Calculated properties

Q: What does LAK on r2SCAN geometries give for an O atom (bonded to 2 Ga and 1 Zn; 3.20 Å from the defect) at an O vacancy (charge 0; the missing O was bonded to 1 Ga and 2 Zn; nearest metals Ga at 1.4 Å, Zn at 1.8 Å, Zn at 1.9 Å, Ga at 2.9 Å and Ga at 3.0 Å) in amorphous InGaZnO4 cooled from the melt at 3 K/ps (remark: such values missed their lab check; a learned potential made the glass; the sign means little, as η is near 1)?
A: The quadrupole coupling C_Q of ¹⁷O is 4.77 MHz.